DFT results

With r2SCAN meta-GGA, we obtain for CsBC (space group P63/mmc, #194) a crystallographic density Dx of 5.680 g/cc, a mean nearest-neighbour (NN) spacing of 2.206 angstrom, an a-axis lattice constant of 3.072 angstrom, a c lattice constant of 11.14 angstrom and an avg. NN distance at the Cs site (18 neighbors) of 3.226 angstrom. Calculations on Na3LiSr2Se4 (space group Cm, #8) with r2SCAN meta-GGA yield a crystallographic density Dx of 3.514 g/cc, a mean nearest-neighbour (NN) spacing of 2.840 angstrom, an a-axis lattice constant of 16.96 angstrom, a lattice constant b of 4.535 angstrom, a c lattice constant of 7.864 angstrom and a ∠(a, c) of the conventional cell of 117.6 degrees. Calculations on RbKBaSrI6 (space group R3, #146) with r2SCAN meta-GGA yield a crystallographic density Dx of 3.555 g/cc, a mean nearest-neighbour (NN) spacing of 3.369 angstrom, an a-axis lattice constant of 8.877 angstrom, a c lattice constant of 22.82 angstrom, a mean bond length at the K site for 6-fold coordination of 3.592 angstrom and a mean bond length at the Rb site for 6-fold coordination of 3.705 angstrom. Calculations on InB4N4P (space group R3m, #160) with r2SCAN meta-GGA yield a crystallographic density Dx of 4.667 g/cc, a mean nearest-neighbour (NN) spacing of 1.666 angstrom, an a-axis lattice constant of 2.701 angstrom, a c lattice constant of 41.39 angstrom and an avg. NN distance at the In site (4 neighbors) of 2.605 angstrom.